Computed values

Within r2SCAN meta-GGA, Pd4WHf3Si4 in Pm is found to have a calculated band gap of 0.00 eV. a (001)-oriented GaCuOS surface in P2_1/c (14.7 Å film) was studied in HSEsol (remark: doubtful: it includes the strain energy of another functional's geometry), where its surface energy equals 0.72 J/m². Al2Se2S in P1 was studied in PET-MAD-S 1.6 (machine-learned potential), where its shear modulus (Hill average) equals 22.46 GPa, its Young's modulus (Hill average) equals 55.18 GPa, its highest zone-centre vibration of the computed cell equals 492.9 cm⁻¹, its energy of mixing from Al2S3 and Al2Se3 in the Imm2 structure equals 4.187 meV/atom, its Poisson's ratio (Hill average) equals 0.229 and its longitudinal speed of sound in a polycrystal equals 4.366 km/s. Within r2SCAN meta-GGA, the (10-10) surface of Mg6Ir2Ag in P-3m1 (7.9 Å film) is found to have a work function of 3.83 eV. Neutral antisite cobalt on the hafnium sublattice (CoHf) in CoHfGe in P-62c (36-atom cell) was studied in GGA-PBEsol, where its mean outward shift of the defect site's first shell of neighbours equals -0.066 Å and its largest shift of a host atom equals 0.186 Å. Within SOGGA, the (11-20) surface of CoNi4Cu3 in P3m1 (6.2 Å film) is found to have a density of states within about 0.2 eV of the Fermi level of 1.252 states/eV per atom, a spin polarisation near the Fermi level of -70.79 % and a largest spin moment on one atom of 1.861 μB. Within r2SCAN meta-GGA, a neutral nitrogen monovacancy (VN) (next to 6 Nb) in Nb3ZrN4 in P-6m2 (32-atom cell) is found to have a mean outward shift of the defect site's first shell of neighbours of 0.000 Å and a largest shift of a host atom of 0.050 Å. a (100)-oriented Pt4BaSi4 surface in I4/m (16.9 Å film) was studied in r2SCAN meta-GGA, where its surface energy equals 1.27 J/m². a (100)-oriented CoIr2 surface in C2/m (18.6 Å film) was studied in r2SCAN meta-GGA, where its density of states within about 0.2 eV of the Fermi level equals 0.997 states/eV per atom, its spin polarisation near the Fermi level equals -9.07 % and its largest spin moment on one atom equals 2.130 μB. Neutral antisite aluminum on the gold sublattice (AlAu) in AlAgAu2 in P4/mmm (32-atom cell) was studied in SCAN+rVV10, where its density of states within about 0.4 eV of the Fermi level equals 0.273 states/eV per atom. Within DFT-LDA, a (100)-oriented VTi2C3 surface in I4/mmm (9.0 Å film) is found to have a work function of 4.35 eV. Neutral antisite nickel on the platinum sublattice (NiPt) (8-fold site) in Sn4Ni3Pt2 in P3m1 (36-atom cell) was studied in r2SCAN meta-GGA, where its density of states within about 0.4 eV of the Fermi level equals 0.438 states/eV per atom. Within GGA-PBEsol, a (100)-oriented ordered Sn0.8Ge0.2Te surface in I4 (9.8 Å film) is found to have an electron affinity of 3.83 eV. Within r2SCAN meta-GGA, PbTi3 in Cmcm is found to have a calculated band gap of 0.00 eV. A cadmium-on-zinc substitution (CdZn) in Zn4PdPt2 in I4/mmm (1 in 16) was studied in HSE06 hybrid DFT, where its substitution energy equals 0.51 eV. VMo2WSe8 in P3m1 was studied in BEEF-vdW, where its density of states within about 0.4 eV of the Fermi level equals 0.174 states/eV per atom, its spin polarisation near the Fermi level equals -20.80 % and its largest spin moment on one atom equals 1.008 μB.